Relaxed structures from a DFT study of CO adsorbed on Si-terminated ZrSi2(021) (axes c < a < b)

They can include metastable forms and reference structures, such as a clean host or a free molecule. Learned potentials proposed many of the starting structures, and made any amorphous part.

A slab (COSi36Zr18), relaxed in rev-vdW-DF2 with the first 30 atoms held:
56
Lattice="9.9472 0 0 -3.7619 9.2084 0 0 0 25" pbc="T T F"
Si 2.498 0.55 6
Si 4.559 3.619 6
Si 6.621 6.689 6
Si 7.399 1.712 6.352
Si -0.487 4.781 6.352
Si 1.575 7.851 6.352
Zr 9.669 0.187 7.045
Zr 1.783 3.256 7.045
Zr 3.845 6.326 7.045
Zr 4.782 1.242 7.301
Zr 6.844 4.311 7.301
Zr -1.041 7.381 7.301
Si -0.833 2.787 7.994
Si 1.229 5.856 7.994
Si 3.291 8.926 7.994
Si 2.007 0.879 8.345
Si 4.068 3.949 8.345
Si 6.13 7.018 8.345
Si 5.917 2.707 9.291
Si -1.969 5.777 9.291
Si 0.093 8.846 9.291
Si 8.756 0.8 9.642
Si 0.871 3.869 9.642
Si 2.932 6.939 9.642
Zr 3.141 2.345 10.335
Zr 5.202 5.414 10.335
Zr -2.683 8.484 10.335
Zr 6.14 0.33 10.591
Zr 8.202 3.4 10.591
Zr 0.316 6.469 10.591
Si 0.516 1.881 11.277
Si 2.583 4.955 11.282
Si 4.637 8.013 11.282
Si 5.394 3.068 11.676
Si -2.5 6.124 11.676
Si -0.427 9.196 11.664
Si 7.216 1.844 12.606
Si -0.678 4.901 12.606
Si 1.405 7.965 12.587
Si 2.246 2.935 12.968
Si 4.324 6.005 13.032
Si -3.568 9.088 12.968
Zr 4.553 1.391 13.641
Zr -1.266 7.537 13.641
Zr 6.622 4.46 13.763
Zr -0.391 2.49 13.856
Zr 1.669 5.562 13.872
Zr 3.729 8.629 13.872
Si 1.822 1.003 14.504
Si 3.82 4.031 14.54
Si 5.961 7.217 14.54
Si 7.032 1.94 14.948
Si -0.837 5.035 14.948
Si 1.205 8.099 14.922
C 6.41 4.603 16.004
O 6.302 4.675 17.15

A slab (COSi36Zr18), relaxed in rev-vdW-DF2 with the first 30 atoms held:
56
Lattice="9.9472 0 0 -3.7619 9.2084 0 0 0 25" pbc="T T F"
Si 2.498 0.55 6
Si 4.559 3.619 6
Si 6.621 6.689 6
Si 7.399 1.712 6.352
Si -0.487 4.781 6.352
Si 1.575 7.851 6.352
Zr 9.669 0.187 7.045
Zr 1.783 3.256 7.045
Zr 3.845 6.326 7.045
Zr 4.782 1.242 7.301
Zr 6.844 4.311 7.301
Zr -1.041 7.381 7.301
Si -0.833 2.787 7.994
Si 1.229 5.856 7.994
Si 3.291 8.926 7.994
Si 2.007 0.879 8.345
Si 4.068 3.949 8.345
Si 6.13 7.018 8.345
Si 5.917 2.707 9.291
Si -1.969 5.777 9.291
Si 0.093 8.846 9.291
Si 8.756 0.8 9.642
Si 0.871 3.869 9.642
Si 2.932 6.939 9.642
Zr 3.141 2.345 10.335
Zr 5.202 5.414 10.335
Zr -2.683 8.484 10.335
Zr 6.14 0.33 10.591
Zr 8.202 3.4 10.591
Zr 0.316 6.469 10.591
Si 0.507 1.875 11.262
Si 2.581 4.939 11.299
Si 4.631 8.024 11.284
Si 5.426 3.038 11.632
Si -2.498 6.134 11.658
Si -0.44 9.19 11.652
Si 7.243 1.846 12.625
Si -0.665 4.909 12.571
Si 1.391 7.986 12.593
Si 2.272 2.929 13.011
Si 4.315 6.07 12.982
Si -3.576 9.082 12.981
Zr 4.577 1.408 13.658
Zr 6.592 4.463 13.666
Zr -1.287 7.535 13.653
Zr -0.363 2.506 13.839
Zr 1.635 5.605 13.856
Zr 3.717 8.639 13.887
Si 1.784 0.966 14.516
Si 5.943 7.181 14.536
Si 3.751 4.167 14.628
Si -0.866 5.02 14.907
Si 1.175 8.106 14.937
Si 7.134 1.943 15.039
C 5.124 3.057 15.067
O 6.296 3.365 15.771

A slab (COSi36Zr18), relaxed in rev-vdW-DF2 with the first 30 atoms held:
56
Lattice="9.9472 0 0 -3.7619 9.2084 0 0 0 25" pbc="T T F"
Si 2.498 0.55 6
Si 4.559 3.619 6
Si 6.621 6.689 6
Si 7.399 1.712 6.352
Si -0.487 4.781 6.352
Si 1.575 7.851 6.352
Zr 9.669 0.187 7.045
Zr 1.783 3.256 7.045
Zr 3.845 6.326 7.045
Zr 4.782 1.242 7.301
Zr 6.844 4.311 7.301
Zr -1.041 7.381 7.301
Si -0.833 2.787 7.994
Si 1.229 5.856 7.994
Si 3.291 8.926 7.994
Si 2.007 0.879 8.345
Si 4.068 3.949 8.345
Si 6.13 7.018 8.345
Si 5.917 2.707 9.291
Si -1.969 5.777 9.291
Si 0.093 8.846 9.291
Si 8.756 0.8 9.642
Si 0.871 3.869 9.642
Si 2.932 6.939 9.642
Zr 3.141 2.345 10.335
Zr 5.202 5.414 10.335
Zr -2.683 8.484 10.335
Zr 6.14 0.33 10.591
Zr 8.202 3.4 10.591
Zr 0.316 6.469 10.591
Si 0.514 1.891 11.278
Si 2.581 4.929 11.317
Si 4.626 8.014 11.278
Si 5.406 3.038 11.655
Si -2.493 6.138 11.653
Si -0.429 9.2 11.661
Si 7.245 1.823 12.598
Si -0.67 4.915 12.593
Si 1.381 7.976 12.603
Si 4.308 6.089 12.949
Si 2.262 2.941 12.997
Si -3.614 9.098 12.958
Zr 6.546 4.487 13.646
Zr 4.527 1.424 13.689
Zr -1.305 7.547 13.662
Zr -0.41 2.527 13.853
Zr 1.642 5.581 13.9
Zr 3.69 8.644 13.872
Si 1.72 0.949 14.51
Si 5.926 7.211 14.523
Si 3.855 4.106 14.616
Si -0.892 5.052 14.935
Si 1.173 8.112 14.951
Si 7.052 2.005 15.065
C 5.528 3.072 15.15
O 4.257 2.643 15.645
